Calculated properties

ordered Fe3Al0.5Ga0.5 [Pmmn], m/n superlattice, m = 2, n = 2 by PET-OMat-S (machine-learned potential) => volume 11.8 Å³ per atom
Ge1 Hf1 Ti1 [P4/nbm], m/n superlattice, m = 2, n = 2 by PET-OMat-S (machine-learned potential) => volume 18.0 Å³ per atom
niobium arsenide [I41md] by mBEEF (remark: doubtful: it includes the strain energy of another functional's geometry) => formation energy -0.74 eV per atom
N2 Sr1 Zr1 [R-3m] by DFT-PBEsol (remark: doubtful: the gap is so narrow that the bands may be inverted) => hole mass (harmonic mean over directions) 0.408 m_e